Simulation summary

the reaction Ti(N(CH3)2)2Cl2* → Ti(N(CH3)2)2Cl* + Cl* on Al-terminated Al3Ti(110) precovered with 2.9 N(CH3)2 per nm², 1.4 nm² cell by harmonic transition-state theory on optB88-vdW//rev-vdW-DF2 (remark: the same calculation in rev-vdW-DF2 missed its lab check on clean surfaces' barriers; the layer rearranges into a higher form than its reference, and a lower one may exist; the barrier may be too high, as the path starts above the reactants' lowest state; the program warned about an electronic state; may be too fast, as any rise to the separated fragments isn't counted) -> 200 °C forward rate constant, log10(k/s⁻¹) 5.5, 300 °C forward rate constant, log10(k/s⁻¹) 6.6, 400 °C forward rate constant, log10(k/s⁻¹) 7.4
surface reaction Al(CH2CHCH2)(C2H5)2_ads → Al(CH2CHCH2)(C2H5)_ads + C2H5_ads on NiAl(100), Al termination by harmonic transition-state theory on r2SCAN+rVV10//rev-vdW-DF2 (remark: the same calculation in rev-vdW-DF2 missed its lab check on barriers) -> 200 °C forward rate constant, log10(k/s⁻¹) 7.6, 300 °C forward rate constant, log10(k/s⁻¹) 8.6, 400 °C forward rate constant, log10(k/s⁻¹) 9.3, log10 of the site-normalized backward rate constant in s⁻¹ at unit coverages, 300 °C 0.9, base-10 logarithm of the reactive sticking coefficient at 300 °C 0.0
reaction HCHO* → HCO* + H* on Ru(0001) precovered with 1.3 hfac per nm², 1.59 nm² cell, hfac: hexafluoroacetylacetonate by harmonic transition-state theory on RPBE//rev-vdW-DF2 -> 200 °C forward rate constant, log10(k/s⁻¹) 13.0, 300 °C forward rate constant, log10(k/s⁻¹) 13.1, 400 °C forward rate constant, log10(k/s⁻¹) 13.1, log10 of the site-normalized backward rate constant in s⁻¹ at unit coverages, 300 °C 8.4
elementary step Si2H6* → SiH3SiH2* + H* on the Si termination of tetragonal WSi2(112) at 6.4 nm⁻² Br precoverage, lateral cell area: 1.24 nm² by harmonic transition-state theory on rev-vdW-DF2 (remark: this method missed its lab check on clean surfaces' barriers; the surface itself rearranges; the layer has a lower arrangement that the search missed; the saddle has no imaginary mode on a rigid slab; the saddle is mainly another motion than the bond's breaking) -> 200 °C forward rate constant, log10(k/s⁻¹) 0.6, 300 °C forward rate constant, log10(k/s⁻¹) 2.5, 400 °C forward rate constant, log10(k/s⁻¹) 3.8
the reaction Rh(cod)(Cp)* + O* → Rh(cyclo[CCH2CH2CHCHCH2CH2CH])(Cp)* + OH* on Rh(100), cod: 1,5-cyclooctadiene by harmonic transition-state theory on RPBE//rev-vdW-DF2 -> log10 of the forward rate constant in s⁻¹ at 200 °C, per site at unit coverages -4.0, log10 of the forward rate constant in s⁻¹ at 300 °C, per site at unit coverages -1.1, log10 of the forward rate constant in s⁻¹ at 400 °C, per site at unit coverages 1.0
O transfer from adsorbed CH3CH(CH3)O to the Si/Ti-terminated C54-TiSi2(131) surface (unit cell with a < b < c) to give CH3CHCH3* and O* by harmonic transition-state theory on optB88-vdW//rev-vdW-DF2 (remark: the same calculation in rev-vdW-DF2 missed its lab check on barriers) -> 200 °C forward rate constant, log10(k/s⁻¹) 3.0, 300 °C forward rate constant, log10(k/s⁻¹) 4.8, 400 °C forward rate constant, log10(k/s⁻¹) 6.0, log10 of the site-normalized backward rate constant in s⁻¹ at unit coverages, 300 °C -2.5
MoO2Cl2(ads) → MoOCl2(ads) + O(ads) on Mo(110) at an Al precoverage of 14.3 nm⁻², lateral cell area: 1.12 nm² by harmonic transition-state theory on r2SCAN+rVV10//rev-vdW-DF2 (remark: the same calculation in rev-vdW-DF2 missed its lab check on clean surfaces' barriers; it may split as it lands; may be too fast, as any rise to the separated fragments isn't counted) -> 200 °C forward rate constant, log10(k/s⁻¹) 2.9, 300 °C forward rate constant, log10(k/s⁻¹) 4.8, 400 °C forward rate constant, log10(k/s⁻¹) 6.1
Si3H8* dissociation into SiH3SiH2SiH2* and H* on Si-terminated NbSi2(10-12) with 5.2 preadsorbed I atoms per nm², lateral cell area: 1.53 nm² by harmonic transition-state theory on rev-vdW-DF2 (remark: this method missed its lab check on clean surfaces' barriers; an adsorbed state may be short-lived; the surface itself rearranges; the layer rearranges into a higher form than its reference, and a lower one may exist; no saddle, as the path falls straight to the products) -> 200 °C forward rate constant, log10(k/s⁻¹) 10.7, 300 °C forward rate constant, log10(k/s⁻¹) 10.8, 400 °C forward rate constant, log10(k/s⁻¹) 10.8
bond-breaking step that turns adsorbed CHC into adsorbed C2 plus hydrogen adatom on Si/Ti-terminated Ti5Si3(0001) by harmonic transition-state theory on optB88-vdW//rev-vdW-DF2 (remark: the same calculation in rev-vdW-DF2 missed its lab check on barriers; the program warned about an electronic state) -> 200 °C forward rate constant, log10(k/s⁻¹) 0.3, 300 °C forward rate constant, log10(k/s⁻¹) 2.6, 400 °C forward rate constant, log10(k/s⁻¹) 4.2
reaction Al(N(CH3)2)3* → Al(N(CH3)2)2* + N(CH3)2* on Al/Cu-terminated θ-CuAl2(101) by harmonic transition-state theory on r2SCAN+rVV10//rev-vdW-DF2 (remark: the same calculation in rev-vdW-DF2 missed its lab check on barriers) -> 200 °C forward rate constant, log10(k/s⁻¹) 8.0, 300 °C forward rate constant, log10(k/s⁻¹) 8.9, 400 °C forward rate constant, log10(k/s⁻¹) 9.5, log10 of the site-normalized backward rate constant in s⁻¹ at unit coverages, 300 °C 7.9, base-10 logarithm of the reactive sticking coefficient at 300 °C 0.0
RuH2(PF3)4(ads) → RuH2(PF3)3(ads) + PF3(ads) on RuAl(100) (Al termination, Al precoverage 14.9 nm⁻²), lateral cell area: 1.61 nm² by harmonic transition-state theory on rev-vdW-DF2 (remark: this method missed its lab check on clean surfaces' barriers; the layer is metastable; may be too fast, as any rise to the separated fragments isn't counted) -> 200 °C forward rate constant, log10(k/s⁻¹) 7.2, 300 °C forward rate constant, log10(k/s⁻¹) 8.3, 400 °C forward rate constant, log10(k/s⁻¹) 9.1, base-10 logarithm of the reactive sticking coefficient at 300 °C -4.4
bond-breaking step that turns adsorbed CH2CHNH2 into adsorbed CHCHNH2 plus hydrogen adatom on Co/Si-terminated CoSi2(110) by harmonic transition-state theory on rev-vdW-DF2 (remark: this method missed its lab check on barriers) -> 200 °C forward rate constant, log10(k/s⁻¹) 4.4, 300 °C forward rate constant, log10(k/s⁻¹) 5.8, 400 °C forward rate constant, log10(k/s⁻¹) 6.9, log10 of the site-normalized backward rate constant in s⁻¹ at unit coverages, 300 °C 5.9, base-10 logarithm of the reactive sticking coefficient at 300 °C -0.2
reaction Al(CH3CH(CH2)CH3)(acac)* → Al(acac)* + CH3CH(CH2)CH3* on Al-terminated Ni2Al3(10-11), acac: acetylacetonate by harmonic transition-state theory on rev-vdW-DF2 (remark: this method missed its lab check on barriers) -> 200 °C forward rate constant, log10(k/s⁻¹) 0.8, 300 °C forward rate constant, log10(k/s⁻¹) 2.9, 400 °C forward rate constant, log10(k/s⁻¹) 4.5, log10 of the site-normalized backward rate constant in s⁻¹ at unit coverages, 300 °C 4.7
cleavage of the Pt(CH3)–cod bond of adsorbed Pt(CH3)(cod) on the (111) surface of Pt, cod: 1,5-cyclooctadiene by harmonic transition-state theory on RPBE//rev-vdW-DF2 -> 200 °C forward rate constant, log10(k/s⁻¹) 4.5, 300 °C forward rate constant, log10(k/s⁻¹) 6.1, 400 °C forward rate constant, log10(k/s⁻¹) 7.2, log10 of the site-normalized backward rate constant in s⁻¹ at unit coverages, 300 °C 6.8
SiH3CH3* → SiH2CH3* + H* on Si-terminated TaSi2(10-12) with 11.8 Si/nm² preadsorbed, lateral cell area: 1.53 nm² by harmonic transition-state theory on optB88-vdW//rev-vdW-DF2 (remark: the same calculation in rev-vdW-DF2 missed its lab check on clean surfaces' barriers) -> 200 °C forward rate constant, log10(k/s⁻¹) 5.6, 300 °C forward rate constant, log10(k/s⁻¹) 6.7, 400 °C forward rate constant, log10(k/s⁻¹) 7.4, log10 of the site-normalized backward rate constant in s⁻¹ at unit coverages, 300 °C -2.2, base-10 logarithm of the reactive sticking coefficient at 300 °C -4.4
reaction IrCl(CO)3* → IrCl(CO)2* + CO* on Si-terminated IrSi(011) (axes b < a < c) precovered with 10.2 H per nm², lateral cell area: 1.57 nm² by harmonic transition-state theory on rev-vdW-DF2 (remark: this method missed its lab check on clean surfaces' barriers; the layer rearranges into a higher form than its reference, and a lower one may exist; may be too fast, as any rise to the separated fragments isn't counted) -> 200 °C forward rate constant, log10(k/s⁻¹) 12.3, 300 °C forward rate constant, log10(k/s⁻¹) 12.4, 400 °C forward rate constant, log10(k/s⁻¹) 12.4, log10 of the reactive sticking coefficient at 300 °C, neglecting site blocking by the layer 0.0